Task: estimate the r²SCAN+rVV10 result for Cs3Cr4O12 in R3, No. 146.
Answer: net magnetic moment μ 0.00 μB/atom

Task: estimate the r2SCAN result for ScB3O6 in P63/m, No. 176.
Answer: net magnetic moment μ 0.00 μB/atom

Q: What does r²SCAN+rVV10 give for Rb2AgTaTe4 in Fddd, No. 70?
A: The net magnetic moment μ is 0.00 μB/atom.

Task: estimate the PBE result for Rb2SnSi2O7 in R-3m, No. 166.
Answer: net magnetic moment μ 0.00 μB/atom

Q: What does PBE+U give for Ba2NiO3 in Cmcm, No. 63?
A: The net magnetic moment μ is 0.00 μB/atom.

Task: estimate the r²SCAN+rVV10 result for Na4SnSe4 in P-421c.
Answer: net magnetic moment μ 0.00 μB/atom

Task: estimate the PBE result for CaBeF4 in I41/a.
Answer: net magnetic moment μ 0.00 μB/atom

Task: estimate the r2SCAN result for BaPtHg in Pnma, No. 62.
Answer: net magnetic moment μ 0.00 μB/atom

Q: What does r²SCAN+rVV10 give for U2CoBiSb3 in P-4m2, No. 115?
A: The net magnetic moment μ is 0.00 μB/atom.

Task: estimate the r2SCAN result for ScRh4Zn3 in Im-3m, No. 229.
Answer: net magnetic moment μ 0.00 μB/atom

Task: estimate the PBE result for KLiS in P4/nmm, No. 129.
Answer: net magnetic moment μ 0.00 μB/atom

Task: estimate the r²SCAN+U+rVV10 result for CoCrBr4 in P21212, No. 18.
Answer: net magnetic moment μ 0.00 μB/atom

Task: estimate the PBE result for BaTm2O4 in Fd-3m, No. 227 (remark: 4f moments left out).
Answer: net magnetic moment μ 0.00 μB/atom

Task: estimate the HSE06+D3 result for TlCrS2 in R3m, No. 160.
Answer: net magnetic moment μ 0.75 μB/atom
In experiments on TlCrS2 (phase not stated), the saturation moment per atom is 0.497 μB (powder, 3 K).

Task: estimate the PBE result for AlSbO4 in P-421m.
Answer: net magnetic moment μ 0.00 μB/atom

Q: What does PBE give for LaNi2 in P6/mmm, No. 191?
A: The net magnetic moment μ is 0.00 μB/atom.

Q: What does r²SCAN+rVV10 give for Ag2AuSbS3 in Cc, No. 9?
A: The net magnetic moment μ is 0.00 μB/atom.

Q: What does rev-vdW-DF2 give for LiErS2 in R-3m (remark: 4f moments left out)?
A: The net magnetic moment μ is 0.00 μB/atom.

Task: estimate the r²SCAN+rVV10 result for Ru2Se3S in P21, No. 4.
Answer: net magnetic moment μ 0.00 μB/atom

Task: estimate the r2SCAN result for TlNi2Se3 in P-6m2, No. 187.
Answer: net magnetic moment μ 0.00 μB/atom

Q: What does HSE06 give for NaLi2NbO4 in Pmn21?
A: The net magnetic moment μ is 0.00 μB/atom.

Task: estimate the r2SCAN result for KMgVO4 in I-4.
Answer: net magnetic moment μ 0.00 μB/atom

Q: What does r²SCAN+rVV10 give for elpasolite Cs2NaGdCl6 (remark: the magnetic order is undecided)?
A: The net magnetic moment μ is 0.70 μB/atom.

Task: estimate the r2SCAN result for KSr2Nb3O10 in Amm2, No. 38.
Answer: net magnetic moment μ 0.00 μB/atom